Simulation summary

When the (11-20) surface of hexagonal perovskite barium nickel trioxide (O-terminated, with BaNiO beneath) is calculated with r²SCAN+U, the filled surface states above valence top is 0.66 eV and the tensile surface stress averaged over directions is -0.2 N/m.
When the (1 1 0) surface of podlesnoite (BaC2Ca2F2O6) (O-terminated, with C beneath) is calculated with r²SCAN, the filled surface states above valence top is 0.10 eV and the tensile surface stress averaged over directions is 0.4 N/m.